First-principles data

Crystal; System; Functional; Remark; Result
HfO2(-111) (monoclinic, chlorinated, terminal Cl 2.3/nm², bridging Cl 6.9/nm²); tetrakis(tert-butoxo)hafnium adsorbed, 1.31 nm² cell; transition-state theory on ωB97M-V//r2SCAN+rVV10; "not checked against measurements; includes the strain of a crowded layer"; "Arrhenius activation energy of molecular desorption (250 °C) 1.05 eV; log10 of the rate constant of molecular desorption in s⁻¹ (150 °C) 6.7; log10 of the rate constant of molecular desorption in s⁻¹ (250 °C) 9.1; log10 of the rate constant of molecular desorption in s⁻¹ (350 °C) 10.7; log10 of the rate constant of molecular desorption in s⁻¹ (450 °C) 11.8"
NH/TiN(111) (1 ML, adsorbed at the next-layer N sites); bis(cyclopentadienyl)ruthenium adsorbed, 0.93 nm² cell; transition-state theory on optB88-vdW//r2SCAN+rVV10; not checked against measurements; "Arrhenius activation energy of molecular desorption (250 °C) 0.59 eV; log10 of the rate constant of molecular desorption in s⁻¹ (150 °C) 9.4; log10 of the rate constant of molecular desorption in s⁻¹ (250 °C) 10.8; log10 of the rate constant of molecular desorption in s⁻¹ (350 °C) 11.7; log10 of the rate constant of molecular desorption in s⁻¹ (450 °C) 12.3"
bare Ru(0001) surface; "bis(ethylcyclopentadienyl)ruthenium adsorbed on a full inhibitor layer of (3-aminopropyl)triethoxysilane (bound by APTES → SiC9H22NO3* + ½ H2; 1.3 per nm²), less one molecule per cell,, 1.57 nm² cell"; transition-state theory on r2SCAN+rVV10; "not checked against measurements; with estimated vibrations"; "Arrhenius activation energy of molecular desorption (250 °C) 2.08 eV; log10 of the prefactor of molecular desorption in s⁻¹ (250 °C) 18.5; log10 of the rate constant of molecular desorption in s⁻¹ (150 °C) -6.3; log10 of the rate constant of molecular desorption in s⁻¹ (250 °C) -1.5; log10 of the rate constant of molecular desorption in s⁻¹ (350 °C) 1.7"
bare W(110) surface; "Si2Cl6 adsorbed on a full inhibitor layer of aniline (bound by aniline → C6H6N* + ½ H2; 2.7 per nm²), less one molecule per cell,, 1.48 nm² cell"; transition-state theory on r2SCAN+rVV10; "not checked against measurements; with estimated vibrations"; "Arrhenius activation energy of molecular desorption (400 °C) 0.66 eV; log10 of the prefactor of molecular desorption in s⁻¹ (400 °C) 16.9; log10 of the rate constant of molecular desorption in s⁻¹ (250 °C) 10.5; log10 of the rate constant of molecular desorption in s⁻¹ (400 °C) 11.9; log10 of the rate constant of molecular desorption in s⁻¹ (550 °C) 12.8"
a-SiO2 slab with 4.1 surface OH per nm²; "(cyclopentadienyl)tris(dimethylamido)hafnium adsorbed on a full inhibitor layer of (dimethylamino)dimethyl(octyl)silane (bound by SiMe2(nOct)(NMe2) + H* → SiC10H23* + C2H7N; 2.8 per nm²), less one molecule per cell,, 1.45 nm² cell"; transition-state theory on r2SCAN+rVV10; "not checked against measurements; a better pose may have been missed; one patch of a glass that a learned potential made; the reference layer relaxed to a lower form; the slab has a lower form; with estimated vibrations"; "Arrhenius activation energy of molecular desorption (250 °C) 0.73 eV; log10 of the prefactor of molecular desorption in s⁻¹ (250 °C) 19.1; log10 of the rate constant of molecular desorption in s⁻¹ (150 °C) 10.4; log10 of the rate constant of molecular desorption in s⁻¹ (250 °C) 12.1"